Calculated properties

HSE06@PBE gives tetragonal HfO2 (-3% biaxial strain in (110), no Poisson relaxation) a calculated VBM–CBM gap of 6.32 eV. When unstrained HfO2 (phase not stated) is measured, the band gap is 5.5 eV (bulk).